compound  system  functional  remark  relative energy of substitutional H, referenced to the most stable H state there [eV]  relative energy of interstitial H, referenced to the most stable H state there [eV]
H diffusion along the coincidence interface of Cu(111) with Ta-terminated trigonal Ta2N(0001)  matched at 13:9 surface cells, rotated by 13.9°, Ta2N strained by -1.2% and -1.2%  DFT-PBEsol  the same calculation in r2SCAN missed its lab check; an idealized interface  0.50  0.00
H diffusion along the coincidence interface of Cu(111) with C-terminated 3C-SiC(-1-1-1)  matched at 13:9 surface cells, rotated by 13.9°, SiC strained by -1.4% and -1.4%  RPBE  the same calculation in r2SCAN missed its lab check; an idealized interface  0.00  0.30
lattice diffusion of H in Ru  -  r²SCAN+rVV10  the same calculation in r2SCAN missed its lab check  2.55  0.00